At the LAK ΔSCF on r²SCAN geometries level, an In atom (neighbours O at 2.07, 2.12, 2.17, 2.28, 2.29 and 2.39 Å; nearest metal In at 3.20 Å) in amorphous In-Ga oxide (In:Ga = 3:1) (defect-free, quenched sample 8) (remark: not checked against measurements; a learned potential made the glass) shows an In 3d BE shift vs. mean In BE of the defect-free film of -0.19 eV.
At the r²SCAN+rVV10 with HSE06 band edges level, Ca_Cd in greenockite (cadmium sulphide) (optimal growth conditions for doping, Ca at -3.37 eV and Cd at 0 eV on a chemical-potential scale where the pure elements are 0) (remark: not checked against measurements) shows a formation energy E_f of the defect with charge +2 for a Fermi level at the top of the valence band of 1.64 eV, a formation energy E_f of the defect with charge 0 for a Fermi level at the top of the valence band of 0.82 eV and a ΔH_f (E_F = E_VBM + E_g/2) of 0.82 eV.
According to DD-PBE0 on HSE06 geometries, Al on Ti's site next to F on O's site in rutile TiO2 in P42/mnm (charge +1, spin 1/2, about C1 symmetry, nucleus: O with 1 Al at 1.94 Å and 2 Ti at 2.16 to 2.17 Å, with the most spin) has a Fermi contact hyperfine coupling a_iso of ¹⁷O of -42.3 MHz, a ¹⁷O anisotropic HFCC A_aniso (A∥ = A_iso + 2A_aniso) of -122 MHz, an electric quadrupole interaction constant eQV_zz/h of O-17 of -13.0 MHz and a spin-up minus spin-down electron count in the atom's Voronoi cell of 0.819 electrons.
At the RPBE at r²SCAN's lattice level, the (Si_Al–B_Al) defect complex in wurtzite aluminum nitride (charge 0, C1 symmetry, local vibrational mode: the highest of 3, mainly a stretch of N-Si) shows a harmonic frequency ω of 949 cm^-1.
At the r²SCAN ΔSCF on r²SCAN+rVV10 geometries level, an O atom (bonded to H and C, and to La of the surface; donating an H bond to O) of intact adsorbed iPrOH on bare hexagonal La2O3(0001) (coverage 0.83 per nm²) (remark: not checked against measurements) shows an initial-state part of the O 1s shift (relative to O bonded to H and C in gaseous iPrOH) of 0.03 eV.
According to r²SCAN+rVV10, a free-standing Hf0.5Zr0.5O2 slab (parent phase: antipolar orthorhombic Pbca, orientation: (001), cation layers: 2) (indices in the a, b, c = 10.0, 5.2, 5.1 Å setting, Hf/Zr alternating plane by plane, adsorbate-free) (remark: this method missed its lab check; the film left that phase as it relaxed, and what it became depends on the search) has a cation layer 1–2 spacing change vs. bulk (layer 1 at surface, avg. of both sides) of 9.1 %.
According to r²SCAN+rVV10//rev-vdW-DF2, HCO adsorbed on Mo(110) already carrying 2.9 (CH3)3CN adsorbates per square nanometre (slab cell with a surface area of 1.75 nm²) (remark: the same calculation in rev-vdW-DF2 missed its lab check on clean surfaces) has an E_form (ref. CH4(g), H2O(g), H2(g)) of 0.68 eV.
According to PBEsol on rescaled r²SCAN geometries, a free-standing 1.17 nm thick (010) film of NiSi in Pnma (7 atomic layers, with 3.5 Cl atoms/nm² adsorbed in an ordered layer on the top face) has an electronic density of states D(E_F) per atom of the conducting material of 0.319 states/(eV atom).
According to r²SCAN ΔSCF, the (Mg_Ga–Cl_O) defect complex in beta-gallium(III) oxide (charge 0, on the Ga site with 6 O at 1.94 to 2.07 Å and the O site with 3 Ga at 1.84 to 1.94 Å, atom: Cl with 2 Ga at 2.24 to 2.38 Å, 1 Mg at 2.40 Å and 3 O at 2.84 to 2.87 Å, part of the defect) (remark: such values missed their lab check, which had only other elements) has a Cl 2p core-level binding energy shift relative to substitutional Cl on the O site in charge state +1 of -0.45 eV, a Cl 2p initial-state CLS vs. Cl_O (q = +1) of -0.59 eV and a final-state screening term in ΔE_B(Cl 2p) relative to Cl_O(q = +1) of 0.14 eV.
According to HSE06 hybrid DFT, La on Hf's site in HfSiO4 in I41/amd (charge 0, spin 1/2, about C1 symmetry, nucleus: O with 1 Si at 1.59 Å, 1 Hf at 2.11 Å and 1 La at 2.45 Å, 2.41 Å from the atom with the most spin) (remark: the defect's images may have set the spin's place) has a p contribution to the site's PAW-sphere spin magnetisation of 0.080 electrons.
According to HSE06 on r²SCAN geometries, a Ga atom (bonded to 5 O; 3.58 Å from the defect) at an O vacancy (charge 0; the missing O was bonded to 3 Ga; nearest metals Ga at 1.5 Å, Ga at 1.6 Å, Ga at 2.1 Å, Ga at 3.6 Å and Ga at 3.7 Å) in Ga-Zn-O in the amorphous phase (Ga:Zn at. ratio 5:1) (remark: such values missed their lab check; a learned potential made the glass) has a NQCC C_Q for Ga-71 of -22.9 MHz.
At the r2SCAN meta-GGA level, ZrN in Fm-3m (under a constant hydrostatic tension of 2 GPa, in tension along [111], other stresses relaxed, stress and strain counted from the hydrostatic state) shows a transverse strain perpendicular to the loading direction and to [1-10] at 1% tensile strain of -0.3 %, a transverse strain perpendicular to the loading direction and to [1-10] at 2.5% tensile strain of -0.7 %, a transverse strain perpendicular to the loading direction and to [1-10] at 5% tensile strain of -1.3 %, a transverse strain perpendicular to the loading direction and to [1-10] at 7.5% tensile strain of -1.9 %, a transverse strain perpendicular to the loading direction and to [1-10] at 10% tensile strain of -2.3 % and a transverse strain perpendicular to the loading direction and to [1-10] at 12.5% tensile strain of -2.8 %.
At the r²SCAN+rVV10 level, MgCp2 adsorbed on 4H-SiC(0001), with one H on each top Si atom (adsorbed as the whole molecule, 1.02 per square nanometre) shows a shortest non-bonded adsorbate C to surface H distance of 2.77 Å.
At the HSE06 on r²SCAN+rVV10 geometries level, polar orthorhombic (Pca21) ZrO2 ((011) film at +2% biaxial strain, uniform polarization reversal with the polar and spacer layers swapping roles) (remark: not checked against measurements) shows a barrier height for polarization switching of 42.3 meV per formula unit.
At the binary-encounter-Bethe (BEB) theory on G0W0 levels//ωB97X-D3(BJ) level, gaseous CrMe (name: methylchromium) (remark: not checked against measurements) shows a total electron-impact ionization cross section at 50 eV of 8.50 Å², a total electron-impact ionization cross section at 70 eV of 8.82 Å², a total electron-impact ionization cross section at 100 eV of 8.58 Å², a total electron-impact ionization cross section at 200 eV of 6.98 Å², a total electron-impact ionization cross section at 500 eV of 4.26 Å² and a total electron-impact ionization cross section at 1000 eV of 2.63 Å².
At the optB88-vdW on rev-vdW-DF2 geometries level, an ordered monolayer of the phosphonic acid C4H11O3P (R-PO(OH)2 → RPO3* + H2, R = butyl) on bare Al(111) surface (packing density 3.63 molecules/nm², 1 per supercell) (remark: not checked against measurements; a thicker slab binds a little more weakly) shows an energy change per molecule on reaction of the gas with the uncoated surface (negative if energy is released) of -3.79 eV.
At the LAK with a full core hole on r²SCAN geometries level, an O atom (neighbours Ga at 1.88 Å (which has 4 O), In at 2.07 Å (4 O), Zn at 2.09 Å (4 O), Ga at 2.11 Å (5 O); 2.47 Å from the defect) at an O vacancy (charge +2; the missing O was bonded to 2 In, 1 Ga and 1 Zn; nearest metals Ga at 2.1 Å, In at 2.3 Å, Zn at 2.6 Å, In at 3.1 Å and Zn at 3.3 Å) in amorphous 1:2:1 indium-gallium-zinc oxide (remark: such values missed their lab check; a learned potential made the glass) shows an O K-edge absorption onset shift relative to the same atom without the defect of -0.58 eV and an O K-edge NEXAFS centroid shift referenced to the same atom without the defect of -0.37 eV.
At the RPBE//r²SCAN+rVV10 level, the reaction Y(dmae)2* + Hdmae(g) → Y(dmae)3* + H* (on O) (dmae = 2-dimethylaminoethoxide) at a top Y atom (originally bonded to 5 O) on bare (111) facet of bixbyite-structured Y2O3 (1.94 nm² slab cell) (remark: not checked against measurements; a state may be metastable) shows a reaction energy of the ligand's uptake of -0.20 eV.
According to r2SCAN meta-GGA, S at a vacancy trap on the W sublattice of tungsten disilicide in I4/mmm (sulfur absorbed from gaseous S2 at a site bordered by 5 Si, counting the cost of creating the vacancy by moving one W to its elemental phase) (remark: not checked against measurements; vacancy energies converge slowly with the cell's size in this crystal) has a solution energy without ZPE correction of 4.70 eV and a heat of solution with zero-point correction of 4.73 eV.
According to RPBE//rev-vdW-DF2, SiH2I2* → SiH2I* + I* on the Si-terminated TaSi2(10-12) surface with 7.9 CH3O/nm² preadsorbed (slab cell with a surface area of 1.53 nm²) (remark: the surface itself rearranges; the layer rearranges into a lower form than its reference; an adsorbed state may be short-lived; it may split as it lands; the layer has a lower arrangement that the search missed; counts from the reactant's rearranged layer; the top may be too high, as its layer is in a higher form than the reactant's; the search may have missed a lower arrangement of the layer; may include a further rebuilding of the surface; the barrier may be far too high, as the top wasn't joined to the reactant; no saddle, as the path falls straight to the products; further bonds break past the saddle; the reactant is unbound in this method, so this means little) has an energy of the highest point on the proposed path relative to the adsorbed reactant of 2.62 eV.
At the HSE06 hybrid DFT level, CaAg2 in Imma (remark: not checked against measurements) shows a ρ₀λ product along a (constant mean free path approximation) of 11.7 ×10⁻¹⁶ Ω m², a ρ₀λ product along b (constant mean free path approximation) of 18.4 ×10⁻¹⁶ Ω m², a ρ₀λ product along c (constant mean free path approximation) of 15.7 ×10⁻¹⁶ Ω m² and a (ρ₀λ)_avg, average over transport directions, constant mean free path of 14.7 ×10⁻¹⁶ Ω m².
According to CCSD(T)//ωB97X-D3(BJ), the protonolysis reaction Ta(CH3)3Cl2(g) + CH3CH2OH(g) → Ta(CH3CH2O)(CH3)2Cl2(g) + CH4(g) (remark: the same calculation in ωB97M-V missed its lab check on transition metals' reaction enthalpies) has a ΔH of reaction at 298 K of -184.2 kJ/mol.
At the binary-encounter-Bethe (BEB) theory on G0W0 levels//ωB97X-D3(BJ) level, gaseous InCl2(NSi2H6) (name: dichloro(disilylamido)indium) (remark: not checked against measurements) shows a total electron-impact ionization cross section at 12 eV of 0.285 Å², a total electron-impact ionization cross section at 15 eV of 3.02 Å², a total electron-impact ionization cross section at 20 eV of 8.23 Å², a total electron-impact ionization cross section at 30 eV of 15.0 Å², a total electron-impact ionization cross section at 50 eV of 20.2 Å² and a total electron-impact ionization cross section at 70 eV of 21.0 Å².
According to ωB97X-D3(BJ), the gas-phase protolysis Cu(acac)2 + CH3CH(CH3)OH → Cu(CH3CH(CH3)O)(acac) + Hacac (Hacac: acetylacetone (enol), acac: acetylacetonate) has a reacting Cu-O bond length in reactant 1 of 1.92 Å, a Mayer bond order of the first reactant's reacting copper–oxygen bond of 1.16, a Hirshfeld partial charge on the Cu atom of the first reactant of 0.65 e, a H–O interatomic distance for the bond undergoing reaction in the second reactant of 0.96 Å and a second-reactant Mayer bond order for the H–O bond that undergoes reaction of 0.98.